Simulation summary

NaAlSi (100) in P4/nmm, thickness t = 6.1 Å
functional: LDA
theoretical energy band gap: 0.00 eV
lab value: bulk NaAlSi (P4/nmm): band gap 0 eV (a metal, no gap)

InGaSSe in Cm, ultrathin sheet, N = 2 layers
functional: PET-OMAD-S+D3(BJ) (machine-learned potential)
energy of cleavage: 0.47 J/m^2